Simulation summary

We ran rMS-RPBEl on Mg2TiGeSe6 (R3) and found that its formation enthalpy is -0.8 eV per atom.

We ran PBEsol on Sn₂Cd₄SeTe₅ (P3m1) and found that its formation enthalpy is -0.3 eV per atom.